DFT results

An isolated sheet of Ga1 In1 S1 Se1 in R3m (layer number N = 1) was studied in HSE06@PBE, where its computed band gap equals 2.67 eV. Within DFT-PBEsol, a (11-20) slab of Ga1 In2 Sb3 in P3m1 (film thickness 9.0 Å) is found to have an average nearest-neighbor distance of 2.729 Å, a film thickness measured between the outermost atomic centers of 7.626 Å and a minimum interatomic distance of 2.637 Å.